Computed values

compound; symmetry; system; method; N(E) within ~0.4 eV of EF [states/eV per atom]
AlAu₄Ba₂Ge₃; P4̄m2, tetragonal; Sr on the Ba site (SrBa), 25% Sr doping; r2SCAN; 0.409
GaZn₃Ag₁₂; P4/mmm, tetragonal; -; HSE06; 0.249
TiZrHf₂Si₈; C222, orthorhombic; neutral Zr antisite on the Hf site (ZrHf), 24-atom supercell; revTPSS; 0.346
Zn₃Cu₂AuHf₃; P31m, trigonal; neutral Hf antisite on the Cu site (HfCu), 27-atom supercell; PBEsol; 0.653
InZnPd₂; P4/mmm, tetragonal; Mg on the In site (MgIn), 1 out of 8; r2SCAN; 0.357
Nb₂TiC₂; C2/c, monoclinic; -; BLYP; 0.541
InSr₅Ge₂; Fmmm, orthorhombic; neutral In vacancy defect (VIn), 32-atom supercell; r2SCAN+D3(BJ)-ATM; 0.636
La2SiGe; P21/m; -; vdW-DF-C09; 0.796
Hf3Ge2; P4/mbm; Au substituting for Ge, 1 in 12; HISS; 0.484
delta′-NbN; P6₃/mmc, hexagonal; Cu on the Nb site (CuNb), 1 out of 18; r2SCAN; 0.239
cubic Al₃Ti; -; Ga on the Al site (GaAl), 1 out of 48; HSE06; 0.429
GaInAg₂Sr; Imm2, orthorhombic; -; r2SCAN+SOC; 0.418